DFT results

Cs2Ni2PdSe4 (C2/m) by SevenNet-0 (machine-learned potential) => mean atomic volume 29 A^3/atom
Nb2W (Fmmm), (001) surface, 20.6 Å thick film by DFT-PBE => theoretical bandgap 0.0 eV